First-principles data

Ba3TiSe5 [I4/mcm]; GGA-PBEsol; lowest ω_opt(Γ) (< 0 if imaginary): 41.52 cm⁻¹
LaAuAs [P3m1]; GGA-PBEsol; bulk modulus B_0: 90 GPa